DFT results

Q: What does B3LYP-D4/C-PCM with no outer waters give for [Ir(C3H4N2)(OH)(H2O)4]²⁺ in aqueous solution (octahedral, singlet, ligand bound by 1 ring N, protonated at ring N; ligand, in any protonation state: imidazole)?
A: The bond length from Ir to the ligand's ring N is 2.011 Å, the bond length from Ir to hydroxide is 1.998 Å, the shortest bond length from Ir to water is 2.069 Å and the longest bond length from Ir to water is 2.134 Å.